Calculated properties

Crystal & Space group & Functional & Remark & Formation enthalpy [eV/atom] \\
\hline
Co$_{6}$IrMo & P4/mmm & LDA & doubtful: it includes the strain energy of another functional's geometry & -0.01 \\
Mo$_{3}$S$_{2}$Te$_{4}$ & P3m1 & rev-vdW-DF2 & - & -0.30 \\
GaLiSTe & P3m1 & HSE06+D3(BJ) & doubtful: it includes the strain energy of another functional's geometry & -0.47 \\
FeSc$_{4}$Zn$_{3}$ & P4/mmm & PET-OMat-S (machine-learned potential) & - & -0.31 \\
Ge$_{2}$Pd$_{2}$U & I4/mmm & PBEsol & - & -0.43 \\
Ag$_{2}$CaGeS$_{4}$ & I$\bar{4}$2m & HSE06 & - & -0.77 \\
ordered Cd$_{0.375}$Hg$_{0.625}$S$_{0.875}$Se$_{0.125}$ & P3m1 & HSE06 & doubtful: it includes the strain energy of another functional's geometry & -0.42 \\
SSc$_{2}$Si & R$\bar{3}$m & SCAN+rVV10 & - & -1.45 \\
InGa3PBi3 & Pmm2 & HSE06 & doubtful: it includes the strain energy of another functional's geometry & -0.07 \\
O$_{8}$ScTe$_{2}$Tl & P$\bar{3}$m1 & r2SCAN & - & -1.52 \\
NiCu6 & R-3 & PET-OMat-S (machine-learned potential) & - & 0.00 \\
Mo$_{6}$NiTa$_{2}$ & C2/m & r2SCAN & - & 0.05 \\
Sc4SnGeSe2 & P2/m & r2SCAN & - & -1.32 \\
Ni$_{2}$SbSn & P$\bar{6}$m2 & PBEsol & - & -0.34 \\
SSeSi & P4/mbm & r2SCAN & - & 0.32 \\
Cd$_{2}$GeSe$_{4}$ & I$\bar{4}$ & MACE-MPA-0 (machine-learned potential) & - & -0.47 \\
InNSc$_{2}$ & R$\bar{3}$m & GAM & - & -0.79 \\
S$_{6}$Se$_{4}$Sn$_{3}$Ti$_{2}$ & P3m1 & LDA & doubtful: it includes the strain energy of another functional's geometry & -0.76 \\
CSiSnV & Pmm2 & optB88-vdW & doubtful: it includes the strain energy of another functional's geometry & 0.80 \\
ordered MgSe$_{0.2}$Te$_{0.8}$ & I$\bar{4}$ & PBEsol & - & -0.89 \\
S$_{2}$Sc$_{4}$Se & R$\bar{3}$m & SevenNet-0 (machine-learned potential) & - & -1.52 \\
Ir6InAl & P4/mmm & r2SCAN & - & -0.13 \\
Al$_{4}$MnRu$_{5}$ & P4/mmm & PBEsol & - & -0.51 \\
In$_{2}$MgN$_{4}$Zr & Pmm2 & r2SCAN & - & -0.71 \\